Simulation summary

| compound | system | theory | remark | result |
|---|---|---|---|---|
| Si(110), with one H on each top Si atom | reaction Si-H* + BCl3 → Si-BCl2* + HCl, 1.25 nm² cell, gas at 10 Pa | transition-state theory on ωB97M-V//r2SCAN+rVV10 | r2SCAN+rVV10 missed its lab check on sticking probabilities; with estimated vibrations | log10 of the site-normalized net reaction rate in s⁻¹ at 150 °C, with competing channels neglected -22.9; log10 of the site-normalized net reaction rate in s⁻¹ at 250 °C, with competing channels neglected -18.5; log10 of the site-normalized net reaction rate in s⁻¹ at 350 °C, with competing channels neglected -15.5; log10 of the site-normalized net reaction rate in s⁻¹ at 450 °C, with competing channels neglected -13.3 |
| gaseous CH3SiH(O)CH3 | - | ωB97M-V//ωB97X-D3(BJ) | not checked against measurements | AIE (cation rearranges) 5.09 eV |
| gas-phase reaction Si(CH3)3(NHSi(CH3)3) + cyclo[OSiH2OSiH2] → Si(CH3)3(NHSiH2OSiH2OSi(CH3)3) | second reactant: a molecular model of a siloxane ring of two Si; surface modeled: silica | transition-state theory with Eckart tunneling on ωB97M-V//ωB97X-D3(BJ) | not checked against measurements | log10(k∞/cm³ molecule⁻¹ s⁻¹) at 100 °C -22.8; log10(k∞/cm³ molecule⁻¹ s⁻¹) at 200 °C -21.5; log10(k∞/cm³ molecule⁻¹ s⁻¹) at 300 °C -20.6; log10(k∞/cm³ molecule⁻¹ s⁻¹) at 400 °C -20.0 |
| germanium | interstitial Cu atom (Cuᵢ), charge +1, no free-carrier scattering, 1e20 defects/cm³ | r2SCAN + T-matrix and Boltzmann transport | this method missed its lab check on dopants that give free carriers; rough, as an atom is too loosely held to be harmonic | mode-averaged phonon-defect scattering rate at 0.5 THz with only the interatomic force constants (IFCs) perturbed 0.0052 ns⁻¹; mode-averaged phonon-defect scattering rate at 1 THz with only the interatomic force constants (IFCs) perturbed 0.10 ns⁻¹; mode-averaged phonon-defect scattering rate at 1.5 THz with only the interatomic force constants (IFCs) perturbed 1.0 ns⁻¹; mode-averaged phonon-defect scattering rate at 2 THz with only the interatomic force constants (IFCs) perturbed 20 ns⁻¹; mode-averaged phonon-defect scattering rate at 3 THz with only the interatomic force constants (IFCs) perturbed 36 ns⁻¹; mode-averaged phonon-defect scattering rate at 4 THz with only the interatomic force constants (IFCs) perturbed 26 ns⁻¹ |